Calculated properties

DFT-PBEsol run on Mg2Cd2Hg2TeS5 (C2) finished: incompressibility = 55 GPa
PET-OMat-S (machine-learned potential) run on LaCoP (I41md) finished: incompressibility = 104 GPa
DFT-PBEsol run on Ag2CdO4 (silver cadmium oxide) (I41/a) finished: incompressibility = 120 GPa
PET-OMAD-S (machine-learned potential) run on BaCaZn intermetallic (I4mm) finished: incompressibility = 19 GPa
DFT-PBEsol run on Lu2NSeF (C2/m) finished: incompressibility = 81 GPa
HSE12s run on CuSn2GaO4 (C2/m) finished: incompressibility = 67 GPa
PET-OMat-S (machine-learned potential) run on Ti2CuAl9 (P-3m1) finished: incompressibility = 98 GPa
DFT-PBEsol run on BaVNiSb2 (barium vanadium nickel antimonide) (I-4m2) finished: incompressibility = 57 GPa